DFT results

C4H2BN (space group R3m); r2SCAN+rVV10; incompressibility: 124 GPa
LuMn$_{26}$Co$_{27}$ (space group R3m); r2SCAN; incompressibility: 183 GPa
AcOCl (space group P4/nmm); r2SCAN; incompressibility: 71 GPa
YBi$_{3}$O$_{6}$ (space group P2$_{1}$/c); r2SCAN+U; incompressibility: 36 GPa
RbZr$_{4}$O$_{2}$N$_{3}$ (space group P6$_{3}$/mmc); r2SCAN; incompressibility: 176 GPa
BaCa$_{4}$Si$_{2}$N$_{6}$ (space group C2/c); r2SCAN; incompressibility: 98 GPa
LaAlN$_{2}$ (space group P2$_{1}$/c); r2SCAN; incompressibility: 116 GPa
AgPdF4 (space group C2/m); r2SCAN; incompressibility: 64 GPa
Ra2Pa2O7 (space group Cmcm); r2SCAN; incompressibility: 96 GPa
Ca$_{6}$Te$_{2}$O$_{13}$ (space group P1); r2SCAN; incompressibility: 102 GPa
CdCN$_{2}$ (space group R-3m); r2SCAN+rVV10; incompressibility: 103 GPa
PrN$_{2}$ (space group C2/c); r2SCAN; incompressibility: 109 GPa
CoPdPt (space group P3m1); r2SCAN; incompressibility: 211 GPa
GeSi$_{4}$H$_{2}$ (space group P-3m1); r2SCAN+D4; incompressibility: 34 GPa
Sc$_{3}$IrIn$_{5}$ (space group P-62m); r2SCAN; incompressibility: 80 GPa
HgIn$_{2}$(P$_{2}$S$_{6}$)$_{2}$ (space group P2); r2SCAN+rVV10; incompressibility: 28 GPa
Ir$_{2}$ZnGe (space group Fm-3m); PBEsol; incompressibility: 246 GPa
Na2Sr4(O2)5 (space group P21/c); r2SCAN; incompressibility: 55 GPa
CaYGaGeO$_{6}$ (space group P2$_{1}$); r2SCAN+rVV10; incompressibility: 201 GPa
U2AlC (space group P63/mmc); r2SCAN; incompressibility: 92 GPa
CaFe$_{2}$Al$_{3}$ (space group P6/mmm); r2SCAN; incompressibility: 84 GPa
Tl$_{2}$Ba$_{2}$Te$_{3}$ (space group I2$_{1}$3); r2SCAN+rVV10; incompressibility: 22 GPa
W$_{2}$Ge (space group P4/nmm); r2SCAN; incompressibility: 244 GPa
Sc8Se3S4 (space group C2/m); r2SCAN; incompressibility: 88 GPa